Computed values

Fe2P2O7 (space group P21/c) by GGA-PBEsol → formation energy -1.8 eV per atom
monoclinic Sc2CuAgO4 (space group C2/m, no. 12), at 4.5 GPa by r²SCAN → computed smallest direct gap 2.727 eV
orthorhombic PtCo2GeSi2 (space group Amm2, no. 38) by r²SCAN → density of states within about 0.2 eV of the Fermi level 0.520 states/eV per atom
tetragonal V3NbRu2 (space group P4/mmm, no. 123) by SevenNet-l3i5 (machine-learned potential) → volume 14 Å³ per atom
monoclinic SnBiTe3 (space group P2_1/m, no. 11) by GAM → computed band gap 0.0 eV
orthorhombic ordered In0.4Ga0.4Al0.2Sb (space group C222_1, no. 20), -0.5% biaxial strain in the (001) plane by r²SCAN → lattice constant a 6.279 Å, lattice constant b 31.44 Å, lattice constant c 6.336 Å, density 5.335 g/cm³, mean distance to the nearest neighbour 2.699 Å, shortest distance from Al to its first shell of neighbours 2.664 Å
tetragonal ZrVCu2Ga4 (space group P4mm, no. 99) by r²SCAN → bulk modulus 122 GPa
C15 PuRu2 by PBEsol+SOC → density of states within about 0.2 eV of the Fermi level 2.207 states/eV per atom, largest spin moment on one atom 4.230 μB, largest orbital moment on one atom, in size 2.271 μB